DFT results

We ran GGA-PBEsol on the NbO₄Ti(100) surface (I4̄m2, No. 119) (5.9 Å thick film) and found that its work function φ is 3.74 eV. We ran GGA-PBEsol on the CrB-type SiSr(001) surface (6.1 Å thick film) and found that its work function φ is 2.44 eV. When the B₂FeNi(010) surface (Pmc2₁, No. 26) (3.9 Å thick film) is calculated with r²SCAN (remark: doubtful), the work function φ is 5.32 eV. When the CoPt(001) surface (Pmma, No. 51) (9.1 Å thick film) is calculated with AM05, the work function φ is 5.30 eV.